Calculated properties

RPBE on r²SCAN+rVV10 geometries run on short-circuited TaN(111)/Pca2_1-Hf0.5Zr0.5O2(001)/TaN(111) heterostructure with each electrode terminated by its Ta plane, 8 cation layers, ordered alloy, rock-salt TaN strained to match the film, abrupt interfaces, single domain, polarization referenced to cubic fluorite (remark: not checked against measurements; an electrode reconstructed) finished: out-of-plane internal field E_int in the film (positive if parallel to the polarization) = 3.4 MV/cm
TASK on r²SCAN+rVV10 geometries run on short-circuited TiN(111)/Pca2_1-Hf0.5Zr0.5O2(001)/TiN(111) heterostructure with each electrode terminated by its Ti plane, 8 cation planes thick, ordered alloy, rock-salt TiN strained to fit the film, abrupt single-domain model, polarization counted from cubic fluorite, with Ti in place of all the outermost cations at its top interface, polarized away from the top interface (remark: not checked against measurements; the film became distorted at an interface) finished: out-of-plane internal field E_int in the film (positive if parallel to the polarization) = -5.3 MV/cm
PBEsol on r²SCAN+rVV10 geometries run on (0001)-oriented wurtzite-type AlN between Co(0001) electrodes at zero bias, 8 cation planes thick, hcp Co strained to fit the film, abrupt single-domain model (remark: not checked against measurements; an electrode reconstructed) finished: out-of-plane internal field E_int in the film (positive if parallel to the polarization) = 0.5 MV/cm
TASK on r²SCAN+rVV10 geometries run on a shorted capacitor of polar (Pca21) Hf0.5Zr0.5O2 (111) between Ru(0001) electrodes, 6 cation planes thick, ordered alloy, at +1% biaxial strain, hcp Ru strained to fit the film, abrupt single-domain model, polarization counted from cubic fluorite (remark: not checked against measurements) finished: out-of-plane internal field E_int in the film (positive if parallel to the polarization) = 1.4 MV/cm
LDA on r²SCAN+rVV10 geometries run on a shorted capacitor of tetragonal (P4mm) PbTiO3 (001) between RuO2-ended SrRuO3(001) electrodes, 17 cation planes thick, ending in PbO, at -2% biaxial strain, cubic perovskite SrRuO3 strained to fit the film, abrupt single-domain model (remark: not checked against measurements; sensitive to spin; carriers spilled into the film in r2SCAN+rVV10, so barriers and fields reflect a pinned band edge, not the interface) finished: out-of-plane internal field E_int in the film (positive if parallel to the polarization) = -4.3 MV/cm
RPBE on r²SCAN+rVV10 geometries run on shorted SrRuO3(001)/BaTiO3(001)/SrRuO3(001) MFM stack (tetragonal P4mm ferroelectric, RuO2 electrode termination), 17 cation planes thick, ending in BaO, cubic perovskite SrRuO3 strained to fit the film, abrupt single-domain model, with Ca in place of all the outermost cations at its top interface, polarized toward the top interface (remark: not checked against measurements; sensitive to spin; a band edge may be pinned at the Fermi level) finished: out-of-plane internal field E_int in the film (positive if parallel to the polarization) = -2.1 MV/cm
PBEsol on r²SCAN+rVV10 geometries run on a shorted capacitor of wurtzite Al0.67Sc0.33N (0001) between Pt(111) electrodes, 8 cation planes thick, ordered alloy with zigzag chains of the rarer cation, fcc Pt strained to fit the film, single domain, with 1 N added for each outermost cation at its top interface, polarized toward the top interface (remark: not checked against measurements) finished: out-of-plane internal field E_int in the film (positive if parallel to the polarization) = -0.1 MV/cm
LDA on r²SCAN+rVV10 geometries run on a shorted capacitor of wurtzite AlN (0001) between LaO-ended LaNiO3(001) electrodes, 8 cation planes thick, cubic perovskite LaNiO3 strained to fit the film, abrupt single-domain model (remark: not checked against measurements; an electrode reconstructed; a band edge is near the Fermi level in r2SCAN+rVV10, so carriers may spill into the film) finished: out-of-plane internal field E_int in the film (positive if parallel to the polarization) = -23.4 MV/cm
LDA on r²SCAN+rVV10 geometries run on shorted KNbO3-based FeCAP (P4mm phase, (001) orientation) with Pd(001) electrodes, 17 cation planes thick, ending in KO, fcc Pd strained to fit the film, abrupt single-domain model (remark: not checked against measurements; a band edge may be pinned at the Fermi level) finished: out-of-plane internal field E_int in the film (positive if parallel to the polarization) = -2.1 MV/cm
TASK on r²SCAN+rVV10 geometries run on a shorted capacitor of polar (Pca21) Hf0.5Zr0.5O2 (001) between Nb(110) electrodes, 8 cation planes thick, ordered alloy, bcc Nb strained to fit the film, abrupt single-domain model, polarization counted from cubic fluorite (remark: not checked against measurements) finished: out-of-plane internal field E_int in the film (positive if parallel to the polarization) = -1.5 MV/cm
LDA on r²SCAN+rVV10 geometries run on a shorted capacitor of tetragonal (P4mm) BaTiO3 (001) between Fe(001) electrodes, 17 cation planes thick, ending in TiO2, bcc Fe strained to fit the film, abrupt single-domain model (remark: not checked against measurements; carriers spilled into the film in r2SCAN+rVV10, so barriers and fields reflect a pinned band edge, not the interface) finished: out-of-plane internal field E_int in the film (positive if parallel to the polarization) = -0.9 MV/cm
PBEsol on r²SCAN+rVV10 geometries run on parallel-plate capacitor of wurtzite-type GaN(0001) with both Ta(110) plates grounded, 8 cation planes thick, bcc Ta strained to fit the film, single domain (remark: not checked against measurements; an interface reacted; carriers spilled into the film in r2SCAN+rVV10, so barriers and fields reflect a pinned band edge, not the interface) finished: out-of-plane internal field E_int in the film (positive if parallel to the polarization) = 7.1 MV/cm
LDA on r²SCAN+rVV10 geometries run on polar Pca2_1 Hf0.5Zr0.5O2(001) slab between the (110) faces of two tungsten electrodes shorted together, 8 cation planes thick, ordered alloy, bcc W strained to fit the film, abrupt single-domain model, polarization counted from cubic fluorite, with 1 O removed for each outermost cation at its top interface, polarized away from the top interface (remark: not checked against measurements) finished: out-of-plane internal field E_int in the film (positive if parallel to the polarization) = 2.1 MV/cm
LDA on r²SCAN+rVV10 geometries run on polar Pca2_1 Hf0.5Zr0.5O2(001) slab between the (110) faces of two molybdenum electrodes shorted together, 8 cation layers thick, ordered alloy, bcc Mo strained to match the film, abrupt interfaces, single domain, polarization relative to cubic fluorite, 1/6 extra O per outermost cation at the top interface, P pointing toward that interface (remark: not checked against measurements) finished: out-of-plane internal field E_int in the film (positive if parallel to the polarization) = -0.5 MV/cm
r²SCAN+rVV10 run on a shorted capacitor of wurtzite Al0.67Sc0.33N (0001) between Al(111) electrodes, 8 cation planes thick, ordered alloy with zigzag chains of the rarer cation, fcc Al strained to fit the film, abrupt single-domain model, with 1/3 H added for each outermost cation at its top interface, polarized toward the top interface (remark: not checked against measurements; an electrode reconstructed) finished: out-of-plane internal field E_int in the film (positive if parallel to the polarization) = 0.4 MV/cm
LDA on r²SCAN+rVV10 geometries run on a shorted capacitor of polar (Pca21) HfO2 (001) between N-ended WN(0001) electrodes, 8 cation planes thick, NiAs-type WN strained to fit the film, abrupt single-domain model, polarization counted from cubic fluorite (remark: not checked against measurements; the electrode is strained by up to 6.7%; an electrode reconstructed) finished: out-of-plane internal field E_int in the film (positive if parallel to the polarization) = 13.6 MV/cm